Calculated properties

crystal  symmetry  system  functional  remark  electron affinity χ [eV]  measured
VNbO4  I41md  (110) surface, 7.0 Å film  HSE  doubtful: this k-mesh is coarse for a metal  4.3  -
(100) rutile-type MgH₂ surface  -  20.1 Å film  LDA  -  3.2  -
ordered Al₀.₅Ga₀.₅Te  -  two-dimensional structure  HSE06@PBE  -  3.4  -
Mo1 Se1 Te1  Pmn2₁  two-dimensional structure, 1 layer  r2SCAN+D3(BJ)  doubtful  4.9  -
(100) O4 P1 Sc1 surface  I-4  11.4 Å film  GGA-PBE  -  3.8  -
(010) Ge1 O4 Zr1 surface  Cmmm  10.0 Å film  GGA-PBE  -  6.4  -
(010) monoclinic Ga₂S₃ surface  -  6.6 Å film  AM05  -  3.8  -
(010) gamma-CsPbI₃ surface  -  4.9 Å film  WC  -  2.7  -
(11-20) ordered MgS₀.₅Se₀.₅ surface  R3m  10.1 Å film  LDA  -  3.5  -
(001) ordered Hf₀.₅Ti₀.₅O₂ surface  P2₁  5.0 Å film  GGA-PBE  -  2.0  -
(10-10) Cd1 S1 surface  P6₃/mmc  13.2 Å film  r²SCAN  -  5.0  Cd1 S1 (P63mc): electron affinity = 4.5 eV (n-type)
(001) N5 Sc4 Y1 surface  I4/m  6.9 Å film  GGA-PBE  -  3.1  -
ordered CrSiTe₀.₅S₂.₅  -  two-dimensional structure  GGA-PBE  not the ground state; doubtful  4.4  -
(10-10) β-CuCl surface  -  12.9 Å film  GGA-PBEsol  -  4.3  -
(11-20) Al2 As1 In1 P2 surface  P3m1  4.0 Å film  HSE06@PBE  -  3.4  -
(010) Ca2 O4 Sn1 surface  Pbam  4.8 Å film  GGA-PBEsol  -  2.3  -
CdSn5O6  Pm  sheet, 2 layers  PBE+D3(BJ)  doubtful  4.3  -
Ge1 Se1  -  Sb-for-Se substitution in a sheet, under -1% of biaxial strain in its plane, 1 in 16  GGA-PBE  doubtful  4.6  -
(11-20) C1 Ge6 Si1 surface  P3m1  9.5 Å film  LDA  -  4.4  -
(110) chalcopyrite LiInTe₂ surface  -  9.2 Å film  GGA-PBEsol  -  3.9  -
(11-20) rhombohedral LaGaO₃ surface  R-3c  11.1 Å film  revPBE+D3(BJ)  -  3.1  -
(101) Cl1 O1 Y1 surface  P4/nmm  13.2 Å film  GGA-PBE  -  1.9  -
ScGeSbTe4  -  sheet  GGA-PBEsol  doubtful  4.4  -
(11-20) ferroelectric LiTaO₃ surface  -  10.3 Å film  GGA-PBE  -  3.4  -